| Crystal | Functional | Remark | Result | measured |
|---|---|---|---|---|
| F-43m CdS(100) on F-43m GaAs(100), fit 2 | HSE | - | valence offset (film less substrate) -1.17 eV | - |
| R-3m Ca2AsI(10-14) on P-4m2 HgCdTe2(100) [zincblende (110)] | r2SCAN+rVV10 with HSE06 band edges | - | valence offset (film less substrate) 0.02 eV; conduction offset (film less substrate) 1.69 eV | - |
| trigonal HfS₂(0001) on a cubic BP(110) substrate | r2SCAN+rVV10 with HSE06 band edges | - | valence offset (film less substrate) -0.80 eV; conduction offset (film less substrate) -0.90 eV | - |
| Pm-3m SrMnO3(100) on I41/amd TiO2(112) | r2SCAN+rVV10 with HSE06 band edges | - | valence offset (film less substrate) 0.63 eV; conduction offset (film less substrate) -1.02 eV | - |
| hexagonal InN(101̄0) on an orthorhombic GeS(100) substrate | r2SCAN+rVV10 with HSE06 band edges | - | valence offset (film less substrate) -0.92 eV; conduction offset (film less substrate) -1.92 eV | - |
| P41212 TeO2(100) on C2/c Lu2SiO5(11-1) | r2SCAN+rVV10 with HSE06 band edges | - | valence offset (film less substrate) 0.63 eV; conduction offset (film less substrate) -1.76 eV | - |
| hexagonal YCuO₂(101̄0) on a triclinic HfZrO₄(001) [baddeleyite (001)] substrate | r2SCAN+rVV10 with HSE06 band edges | - | valence offset (film less substrate) 1.22 eV; conduction offset (film less substrate) -0.22 eV | - |
| orthorhombic SrCaSi(100) on a TiO₂(101) [I4₁/amd] substrate | r2SCAN+rVV10 with HSE06 band edges | - | valence offset (film less substrate) 2.92 eV; conduction offset (film less substrate) 0.17 eV | - |
| cubic BAs(110) on a double perovskite Ca₃WO₆(101̄) substrate | r2SCAN+rVV10 with HSE06 band edges | - | valence offset (film less substrate) 4.11 eV; conduction offset (film less substrate) 1.25 eV | - |
| rhombohedral KPrS₂(101̄4) on a monoclinic Ta₂O₅(100) substrate | r2SCAN+rVV10 with HSE06 band edges | 4f levels left out | valence offset (film less substrate) 2.32 eV; conduction offset (film less substrate) 0.71 eV | - |
| orthorhombic LaYO₃(100) on an α-Ge₃N₄(101̄0) substrate | r2SCAN+rVV10 with HSE06 band edges | - | valence offset (film less substrate) -1.27 eV; conduction offset (film less substrate) 1.26 eV | - |
| trigonal SrMg₂As₂(101̄1) on a tetragonal BaMoO₄(101) substrate | r2SCAN+rVV10 with HSE06 band edges | - | valence offset (film less substrate) 3.83 eV; conduction offset (film less substrate) 0.17 eV | - |
| F-43m InP(100) on F-43m CdS(100), fit 2 | HSE | - | valence offset (film less substrate) 0.65 eV | the interface of InP with CdS: valence band offset = 0.77 eV (InP's edge is the higher, (110) face, crystalline CdS on InP(110), photoemission) |
| monoclinic La₂Si₂O₇(011) on a tetragonal Ba₄Sb₂O(001) substrate | r2SCAN+rVV10 with HSE06 band edges | - | valence offset (film less substrate) -4.61 eV; conduction offset (film less substrate) 1.39 eV | - |
| cubic GaSb(110) on a tetragonal InGaSb₂(100) [zincblende (110)] substrate, fit 3 | r2SCAN+rVV10 with HSE06 band edges | this method missed its lab check | valence offset (film less substrate) -0.07 eV; conduction offset (film less substrate) 0.44 eV | - |
| R-3m KPrS2(10-14) on R3m InGaZnO4(11-20) | r2SCAN+rVV10 with HSE06 band edges | 4f levels left out | valence offset (film less substrate) 1.32 eV; conduction offset (film less substrate) 1.41 eV | - |
| monoclinic AlGa₃N₄(010) [wurtzite (11-20)] on an orthorhombic Bi₂SiO₅(100) substrate | r2SCAN+rVV10 with HSE06 band edges | - | valence offset (film less substrate) 0.70 eV | - |
| monoclinic BaBiO₃(111) on a rock-salt NiO(100) substrate | r2SCAN+rVV10 with HSE06 band edges | - | valence offset (film less substrate) 0.71 eV; conduction offset (film less substrate) -3.33 eV | - |
| cubic BeSe(110) on a tetragonal CuGaS₂(110) substrate | r2SCAN+rVV10 with HSE06 band edges | - | valence offset (film less substrate) -0.47 eV | - |
| cubic GeTe(110) on a rhombohedral Ga₇Te₁₀(011̄2) substrate | r2SCAN+rVV10 with HSE06 band edges | - | valence offset (film less substrate) 0.65 eV; conduction offset (film less substrate) -0.56 eV | - |
| P-3m1 La2O2S(0001) on R-3m Al4C3(0001) | r2SCAN+rVV10 with HSE06 band edges | - | valence offset (film less substrate) -1.97 eV; conduction offset (film less substrate) -0.03 eV | - |
| hexagonal GaS(0001) on a triclinic Te₃SeO₈(001) substrate | r2SCAN+rVV10 with HSE06 band edges | - | valence offset (film less substrate) 0.76 eV; conduction offset (film less substrate) -0.88 eV | - |
| cubic GeTe(111) on a trigonal SnS₂(0001) substrate | r2SCAN+rVV10 with HSE06 band edges | - | valence offset (film less substrate) 2.32 eV; conduction offset (film less substrate) 0.31 eV | - |
| Fm-3m PrN(100) on I41/a CaZnF4(001) | r2SCAN+rVV10 with HSE06 band edges | 4f levels left out | valence offset (film less substrate) 5.07 eV; conduction offset (film less substrate) -2.33 eV | - |
| I-42d MgGeAs2(110) on F-43m GaAs(110) | r2SCAN+rVV10 | not checked against measurements | valence offset (film less substrate) -0.31 eV; conduction offset (film less substrate) -0.02 eV | - |
| P63mc MgTe(10-10) on Pm-3m CsHgF3(100) | r2SCAN+rVV10 with HSE06 band edges | - | valence offset (film less substrate) 1.58 eV; conduction offset (film less substrate) 2.36 eV | - |
| monoclinic Nb₂O₅(100) on an orthorhombic Ag₂SO₄(001) substrate | r2SCAN+rVV10 with HSE06 band edges | - | valence offset (film less substrate) -1.15 eV; conduction offset (film less substrate) -0.21 eV | - |
| cubic SiGe(110) on a tetragonal Ga₂AsP(100) [zincblende (110)] substrate | r2SCAN+rVV10 with HSE06 band edges | not checked against measurements | valence offset (film less substrate) 0.46 eV; conduction offset (film less substrate) -0.29 eV | - |
| rhombohedral Ca₂Pt₃O₈(0001) on a cubic ZrO₂(111) substrate | r2SCAN+rVV10 with HSE06 band edges | - | valence offset (film less substrate) 3.23 eV; conduction offset (film less substrate) 1.20 eV | - |
| monoclinic SrNb₂O₆(101) on a rhombohedral Ge₄As₂Te₇(0001) substrate | r2SCAN+rVV10 with HSE06 band edges | - | valence offset (film less substrate) -3.51 eV; conduction offset (film less substrate) 0.83 eV | - |
| monoclinic Sr₂B₂O₅(101) on an orthorhombic ScAlO₃(001) substrate | r2SCAN+rVV10 with HSE06 band edges | - | valence offset (film less substrate) -0.60 eV; conduction offset (film less substrate) -0.97 eV | - |
| Fm-3m K2Se(110) on I4/mmm SrO2(001) | r2SCAN+rVV10 with HSE06 band edges | - | valence offset (film less substrate) 1.45 eV; conduction offset (film less substrate) -0.29 eV | - |